## bare TiN(100) against amorphous SiO2 terminated by 4.1 OH per nm², initial uptake of (2,4-dimethylpentadienyl)(ethylcyclopentadienyl)ruthenium after the inhibitor aniline (100 Pa; a layer with a one-molecule gap in each cell wherever it stays), precursor partial pressure 10 Pa
transition-state theory on rev-vdW-DF2//r²SCAN+rVV10 (no better than guessing on published processes) results
remark: this method missed its lab check on sticking probabilities; first steps on ideal surfaces, not a film's selectivity; one patch of a glass that a learned potential made; the slab has a lower form; this approach missed its lab check on selectivity; uptake on SiO2 is rough; uptake on TiN(100) is rough
log10 of the uptake rate on TiN(100) over that on SiO2 (250 °C): -34.0
log10 of the uptake rate on TiN(100) over that on SiO2 (350 °C): -29.6

## clean (-111) surface of monoclinic HfO2, one impact of a neutral 35 eV Ar atom, incident along the normal, aimed at a point 0.1 Å from the highest atom, which is O, on a line that passes 0.10 Å from O at the top and 1.82 Å from Hf 0.9 Å below the top, slab at 0 K
RPBE on r²SCAN geometries results
remark: not checked against measurements; one trajectory, not a mean
lasting energy change (of the relaxed slab and whatever left it, at rest, over the untouched slab and the free projectile): 1.19 eV

## clean Mo(110), C atom (in C2H6N; bonded to 3 H and N; one of 4 alike) of reacted Sn(NMe2)4 (split into C4H12N2Sn (on Mo) and 2 × C2H6N (on Mo)), adsorbed at an areal density of 0.89/nm²
r²SCAN ΔSCF on r²SCAN+rVV10 geometries results
remark: its lab check passed, but had no case like this; other products may be lower
core-level C 1s binding energy (from the Fermi level, calibrated to one measured line): 285.44 eV

## V_O in a-InGaZnO4, N = 168 atoms, sample 7
HISS + transition-state theory with r²SCAN prefactors results
remark: a learned potential made the glass; not checked against measurements; corrected for the glass's own relaxation
log10 of the defect's diffusivity in cm²/s (charge +2, at 100 °C): -24.6
log10 of the defect's diffusivity in cm²/s (charge +2, at 200 °C): -19.6
log10 of the defect's diffusivity in cm²/s (charge +2, at 300 °C): -16.3
log10 of the defect's diffusivity in cm²/s (charge +2, at 400 °C): -14.0